First-principles data

According to HSE06+D3(BJ), an O vacancy near the interface between amorphous HfO₂ and monolayer WS₂, HfO₂ on top (5.2 Å from interface 1 in a-HfO₂, coordinated by 4 Hf) (remark: one site in one model; shallow levels aren't counted; includes a wider rearrangement of the stack; a lower structure may be missing) has a q (stable for all E_F in the 1L-WS₂ gap) of 2 e.